Computed values

Formula & Symmetry & Case & Theory & Remark & Result \\
\hline
CoNi4Cu & Cm & - & MACE-MPA-0 (machine-learned potential) & - & K0 186 GPa \\
Mn-Fe-Co compound MnFe2Co & No. 99 & - & DFT (r2SCAN) & - & N(E) within ~0.4 eV of EF 0.645 states/eV per atom; spin polarization near the Fermi level -48.31 %; highest spin moment of any atom 3.398 μ_B \\
MoPt2-type VPt2 & No. 71 & (110) slab, 8.9 Å film & PW91+SOC & - & N(E) within ~0.2 eV of EF 1.191 states/eV per atom \\
Li2TaNbO6 & R3 & neutral Li vacancy (site 1 of 2), 40-atom cell, from the pure elements & DFT-PBEsol & doubtful: it includes the strain energy of another functional's geometry & formation enthalpy 5.18 eV \\